Calculated properties

Crystal, Symmetry, System, Functional, Remark, Result
diffusion of the pair of substitutional S and a vacancy on Si sites along the Σ11 (113)[1-10] symmetric tilt grain boundary in fluorite CoSi2, -, -, GGA-PBEsol, not checked against measurements, segregation energy relative to the same defect in bulk CoSi₂ (negative = favourable) -1.62 eV
solid ScF₃, Pm-3m, etch reaction ScF3(s) + 2 N2H4(g) → ScF3(N2H4)2(g), ωB97M-V//r2SCAN+rVV10, only r2SCAN+rVV10 has a lab check's verdict, overall reaction energy per removed atom 1.11 eV
second intermediate in the aqueous oxidation of the Si-Si bond of SiH2(OH)-SiH3 (a cluster model of silicon) by H2O2 with F⁻, -, "3 further explicit waters, etchant at 1 mol/L, its parts already together, multistep oxidation; at this point: adduct", B3LYP-D4/C-PCM, -, Si–Si distance to the leaving group 2.351 Å
clean Al(111), -, "surface Al atom (bonded to 10 Al, and to Zn of the adsorbate; 2.3 Å below the adsorbate-free surface's top heavy atom) beside the adsorbed product of the step ZnEt* → Zn* + Et* (earlier: ZnEt2 dissociates at its bond to Et), surface concentration Γ = 0.91 nm⁻²", PBEsol ΔSCF on r2SCAN+rVV10 geometries, "its lab check passed, but had no case like this; the product may have lower forms", "EB(Al 2p3/2) (EF = 0, calibrated to one experimental line) 72.63 eV; Al 2p3/2 binding energy shift relative to the substrate peak -0.01 eV"
"Ta(NMe2)5 adsorbed on GaN(0001), with NH2 on three in four of the top Ga atoms and NH3 on the rest", -, "coverage 0.95 per nm², intact", r2SCAN+rVV10, not checked against measurements; the slab has an unscreened polarization field, E_ads (negative for stable adsorption) -0.82 eV
"SiH₃CH₃* → SiH₂CH₃* + H* on NiSi₂(111), Si-terminated, 1.7 PF₃ nm⁻² precoverage", -, periodic surface cell of 1.15 square nanometres, harmonic transition-state theory on optB88-vdW//rev-vdW-DF2, the same calculation in rev-vdW-DF2 missed its lab check on clean surfaces' barriers; an adsorbed state may be short-lived, "lg(k_rev/s⁻¹) at 300 °C, site-normalised, unit coverages -1.7"
β-Si₃N₄(0001) slab with 6.0 NH₂ and 6.0 NH surface sites per nm², -, "reaction N-Zr(NEtMe)3* + NH3 + NH3 → N-Zr(NH2)(NEtMe)2* + HNEtMe + NH3 (co-reactant's ligand exchange; following N-H* + Zr(NEtMe)4 → N-Zr(NEtMe)3* + HNEtMe; the grafted Zr is bonded to one NH and one NH2 of the surface), computational cell spanning 1.50 nm^2", HSE06-D3(BJ)//r2SCAN+rVV10, r2SCAN+rVV10 missed its lab check on barriers; a higher saddle may lie on the way, "transition-state energy above the adsorbed reactants 1.37 eV; energy of the activated complex with the isolated reactants taken as zero 0.39 eV; Ea,rev (from adsorbed products) 0.69 eV"
clean Co(0001), -, "ordered monolayer of the phosphonic acid C18H39O3P (R-PO(OH)2 → RPO3H* + ½ H2, R = octadecyl), surface density 3.81 molecules per nm², 1 in each cell", BEEF-vdW on rev-vdW-DF2 geometries, not checked against measurements; uncertain by about 0.2 μB, spin moment change Δms of the FM slab on coating 0.1 μB per molecule
PtAl₂, "Fm-3m, no. 225", "C1 fluorite lattice, fully relaxed shear along [1-10] on the (111) plane", GGA-PBEsol, not checked against measurements; in r2SCAN an instability sets in before the peak, critical engineering shear strain at the stress peak 11.3 %
MgF2(110), -, "reaction Mg* + 2 F* + 2 N2H4(g) → Mg vacancy + MgF2(N2H4)2(g) at a top Mg atom (originally bonded to 5 F), 1.58 nm² cell", r2SCAN+rVV10, not checked against measurements, overall reaction energy per removed atom 3.49 eV
N replacing O near the interface of an amorphous HfO₂ layer on amorphous InGaZn₄O₇, -, "mixed Hf/Zn coordination (2 Hf, 1 Zn), 0.2 Å inside a-InGaZn₄O₇ from interface 2", HSE, one site in one model; one charge is only metastable; the glass itself may hold the carrier; includes a wider rearrangement of the stack; not converged with the cell's size; this method missed its lab check, "Et − Ev (+3/+2), a-InGaZn₄O₇ 2.79 eV; EC − Et (+3/+2, a-InGaZn₄O₇) -0.32 eV; Et − Ev (+3/+2), a-HfO₂ 2.81 eV; EC − Et (+3/+2, a-HfO₂) 2.75 eV"
gas-phase ion-pair formation e⁻ + SiF(NMe2)3 → SiF(NMe2)2⁻ + NMe2⁺ (rearranged) + e⁻, -, -, PBE0-D3(BJ)//ωB97X-D3(BJ), not checked against measurements, thermochemical threshold at 0 K 8.81 eV
rutile SnO2, P42/mnm, "Nb on Sn's site, charge +1", r2SCAN + T-matrix, not checked against measurements; the defect's scattering is probably a little low; a charged defect's resonance can depend on the cell's size; the change in the bonds probably reaches beyond the atoms calculated, lowest phonon resonance frequency (sharp or broad resonance) in the scattering phase shifts 2.6 THz
α-quartz SiO₂, "P3₂21, no. 154", "arsenic at the silicon position next to zirconium at the silicon position, charge state 0, total spin 1/2, approximate point group C1", DD-PBE0 on HSE06 geometries, this charge is never the stable one, total net spin on arsenic atoms 0.45 electrons; total net spin on oxygen atoms 0.53 electrons; total net spin on silicon atoms 0.02 electrons; total net spin on zirconium atoms 0.00 electrons
clean Ru(0001), -, "band of the antisymmetric stretch of H bonded to Ru and Si (mixed with the symmetric stretch of H bonded to Ru and Si; 2 modes per cell) at the reacting site after the step SiH3(NiPr2) → SiH3* + NiPr2*, slab model with a cell area of 1.0 nm²", r2SCAN+rVV10, the product may have lower forms, contribution of the assigned motion to the band 50 %
IrCp(cod)/O₂ thermal ALD process for Ir on Ir(211), -, "doses: 10 Pa for 2 s then 100 Pa for 10 s, with 5 s purges, cod: 1,5-cyclooctadiene", a mean-field microkinetic model on optB88-vdW//rev-vdW-DF2 (worse than guessing on published processes), "this model missed its lab check; every site acts as a step edge in the model; the precursor already loosens a ligand as it lands; the model has no sink for the precursor's carbon, so any that stays limits growth; crowding rests on a rough rule; no growth of Ir, with solid IrO2 favoured; that may be false, as this functional puts deposition too far uphill", net Ir atom uptake per ALD cycle at 100 °C -0.013 atoms/nm²